Simulation summary

a-SiO2 (4.1 OH/nm²), H2O adsorbed on a full inhibitor layer of butyl(dimethylamino)dimethylsilane (bound by SiMe2(nBu)(NMe2) + H* → SiC6H15* + C2H7N; 2.1 per nm²), 1.45 nm² slab cell, gas phase at 10 Pa by transition-state theory on HSE06-D3(BJ)//r2SCAN+rVV10 (remark: r2SCAN+rVV10 missed its lab check on layers' densities and losses; one patch of a glass that a learned potential made; the slab has a lower form) -> log10 of the equilibrium fractional coverage of the molecular (non-dissociated) precursor state at 250 °C, ignoring its reactions -9.0
TiN(100) (clean surface), dicarbonyl(cyclopentadienyl)(ethyl)ruthenium adsorbed on a full inhibitor layer of butanethiol (bound by BuSH → C4H9S* + ½ H2; 5.6 per nm²), 1.78 nm² slab cell, gas phase at 10 Pa by transition-state theory on rev-vdW-DF2//r2SCAN+rVV10 (remark: not checked against measurements; its electronic state is in doubt; the reference layer relaxed to a lower form; with estimated vibrations) -> log10 of the equilibrium fractional coverage of the molecular (non-dissociated) precursor state at 250 °C, ignoring its reactions -11.8
amorphous HfO2 with 6.7 OH per nm², dicarbonyl(cyclopentadienyl)cobalt adsorbed, 1.19 nm² cell, gas at 10 Pa by transition-state theory on rev-vdW-DF2//r2SCAN+rVV10 (remark: not checked against measurements; one patch of a glass that a learned potential made) -> log10 of the equilibrium fractional coverage of the molecular (non-dissociated) precursor state at 250 °C, ignoring its reactions -7.1
W(110) (clean surface), HfCl4 adsorbed on a full inhibitor layer of phenylphosphonic acid (bound by PhPO3H2 → PC6H6O3* + ½ H2; 2.0 per nm²), 1.48 nm² slab cell, gas phase at 10 Pa by transition-state theory on rev-vdW-DF2//r2SCAN+rVV10 (remark: not checked against measurements; with estimated vibrations) -> log10 of the equilibrium fractional coverage of the molecular (non-dissociated) precursor state at 250 °C, ignoring its reactions -3.8